RPBE//rev-vdW-DF2 gives the reaction Ru(C6H6)(chd)* → Ru(C6H6)* + chd* on Ru(10-15) precovered with 5.9 NH per nm² (1.69 nm² cell, chd: 1,3-cyclohexadiene) (remark: the layer rearranges into a higher form than its reference, and a lower one may exist; the barrier may be far too high, as the path may not begin at the reactant's lowest pose; the search may have missed a lower arrangement of the layer; DFT didn't follow the whole path; the reactant is unbound in this method, so this means little) a forward barrier E_a,fwd, referenced to the adsorbed reactant of 1.36 eV. RPBE//r2SCAN+rVV10 predicts that the reaction NH2(g) + H* → NH3(g) (abstraction by a radical) at a surface Si atom on H-covered 3C-SiC(001)-2×1 (1.52 nm² cell) (remark: not checked against measurements) has an energy change on going from the separated reactants to the separated products of -1.22 eV, an E_rxn with the gaseous product still adsorbed, relative to the separated reactants of -1.19 eV and a product desorption energy of -0.03 eV. r2SCAN predicts that an O vacancy with added H and F near the interface of nitrided SiO2 on the polar faces of 4H-SiC (interface 1, 4H-SiC(0001) (Si face) against nitrided a-SiO₂, site 0.9 Å into the SiO₂) (remark: one site in one model; not checked against measurements) has an E_bind (free H and F atom reference, >0 = bound), q = +2 in both initial and final states of 9.33 eV, an E_bind (free H and F atom reference, >0 = bound), q = +1 in both initial and final states of 8.22 eV, an E_bind (free H and F atom reference, >0 = bound), q = 0 in both initial and final states of 8.63 eV, a binding energy (positive if bound) relative to a free H atom and a free F atom (Fermi level at the VBM of 4H-SiC) of 9.07 eV, a binding energy (positive if bound) relative to a free H atom and a free F atom (Fermi level at mid-gap of 4H-SiC) of 8.63 eV and a binding energy (positive if bound) relative to a free H atom and a free F atom (Fermi level at the CBM of 4H-SiC) of 8.63 eV. harmonic transition-state theory on RPBE//rev-vdW-DF2 predicts that the dissociation of adsorbed SiH₂F into adsorbed SiHF and H on Ni/Si-terminated NiSi(010) (b < a < c setting) (remark: a bond is so stretched that an adsorbate may be little more than its pieces; the saddle has no imaginary mode on a rigid slab; the barrier may be too low, as DFT didn't follow the whole path) has a 200 °C forward rate constant, log10(k/s⁻¹) of 10.8, a 300 °C forward rate constant, log10(k/s⁻¹) of 11.2 and a 400 °C forward rate constant, log10(k/s⁻¹) of 11.4. PBEsol on HSE06 geometries gives yttrium incorporated on the hafnium sublattice neighboring yttrium incorporated on the zirconium sublattice in ordered Hf₀.₅Zr₀.₅O₂ (space group Pc) (polar orthorhombic phase, Hf and Zr in alternate (001) planes, charge -1, spin 1/2, about C1 symmetry, nucleus: O with 2 Hf at 2.05 to 2.28 Å and 1 Zr at 2.18 Å, 2.36 Å from the atom with the most spin) (remark: this charge is never the stable one) a ¹⁷O isotropic hyperfine coupling constant of -22.7 MHz, a ¹⁷O dipolar hyperfine coupling T (A∥ = a_iso + 2T) of -42.2 MHz, an eQV_zz/h at the ¹⁷O nucleus of -3.95 MHz and a net spin within the atom's Voronoi cell of 0.272 electrons. HSE06 gives chlorine incorporated on the oxygen sublattice neighboring niobium incorporated on the zirconium sublattice in monoclinic ZrO₂ (space group P2₁/c) (charge -1, spin 1/2, on the O site with 3 Zr at a mean 2.09 Å, about C1 symmetry, nucleus: Nb with 6 O at 2.12 to 2.34 Å and 1 Cl at 2.39 Å, part of the defect and with the most spin) (remark: not checked against measurements) a ⁹³Nb NQCC of 39.3 MHz and an electric field gradient asymmetry parameter of 0.66. PBE0-D3(BJ)/SMD//B3LYP-D4 with no outer waters and a literature proton hydration energy predicts that the formation of the [Mn(C₂H₅O₇P₂)(H₂O)₄]⁻ anion by H⁺ release from aqueous [Mn(C₂H₆O₇P₂)(H₂O)₄] (ligand, in any protonation state: 1-hydroxyethane-1,1-diphosphonate) (remark: the same calculation in ωB97M-V/SMD missed its lab check; the method's mean absolute error on like measurements is 4.1 log units) has a dissociation constant (pKa, 25 °C) of 8.7. HSE06 on r2SCAN geometries gives AlP (space group F-43m) (tensile loading in the [110] direction, uniaxial stress state) (remark: the same calculation in r2SCAN missed its lab check) an ideal tensile strength estimated at the r2SCAN peak strain of 19.0 GPa. r2SCAN gives tetragonal (P42/nmc) HfO2 with Lu on 6.25% of the cation sites and compensating vacancies on 1.56% of the O sites (clamped to the polar phase's (001) plane at -2% biaxial strain, in its own lowest orientation, one quasi-random Hf30Lu2O63 cell) (remark: the same calculation in r2SCAN+rVV10 missed its lab check) a tr(ε^S)/3 (static, relative) of 45.2, a clamped out-of-plane static dielectric constant with the c axis lying in the film plane of 61.2, a minimum principal value of the static relative permittivity tensor at fixed strain of 19.2, an intermediate principal static dielectric constant at constant strain of 47.0 and a largest principal static ε_r at constant strain of 69.5. HSE06 gives osmium incorporated on the germanium sublattice in rutile GeO₂ (space group P4₂/mnm) (charge 0, spin 1, about D2h symmetry, nucleus: Ge with 6 O at 1.86 to 1.91 Å, 3.46 Å from the atom with the most spin, mean of 4 alike) a C_Q(⁷³Ge) of 17.6 MHz, an electric field gradient asymmetry parameter of 0.59, a net spin within the atom's Voronoi cell of 0.004 electrons, a net s-electron spin within the atom's projector augmented-wave sphere of 0.002 electrons, a PAW-sphere p spin population of the atom of 0.002 electrons and an atomic d spin population ρ_d (PAW sphere) of 0.001 electrons. r2SCAN gives a Zn atom (bonded to 4 O; 2.50 Å from the defect) at interstitial H (charge -1; as a hydroxyl; nearest metals Ga at 2.4 Å, Zn at 2.5 Å, In at 2.6 Å, Zn at 2.8 Å and Zn at 2.8 Å) in amorphous In-Ga-Zn oxide (In:Ga:Zn = 1:3:2) (remark: such values missed their lab check; a learned potential made the glass; metals trap two of the electrons, and in HSE06 such forms are almost never as stable as charge +1) a ⁶⁷Zn quadrupolar coupling constant C_Q of -28.4 MHz and a quadrupolar asymmetry parameter η_Q of 0.36. rev-vdW-DF2 gives the Sc_W defect 3.1 Å below the W(100) surface a vertical position of Sc above the clean surface's outermost atoms of -3.04 Å, an off-site displacement of Sc of 0.03 Å, a d_min(Sc–W) of 2.76 Å, a Sc Bader charge of 1.24 e and a maximum host-atom displacement of 0.05 Å.